DFT results

We ran r2SCAN on LaNi3Au2 [P6/mmm] and found that its electric field gradient (EFG) Vzz at gold nuclei is -32.8 ×10²¹ V/m², its EFG asymmetry parameter η at the Au site is 0.00, its Au quadrupolar coupling constant CQ (absolute value) is 434 MHz and its highest ν_NQR(Au) is 217 MHz.
When MnCr₂IrO₈ (manganese chromium iridium oxide) [Cmmm] is calculated with r²SCAN+U, the electric field gradient (EFG) Vzz at manganese nuclei is 3.10 ×10²¹ V/m².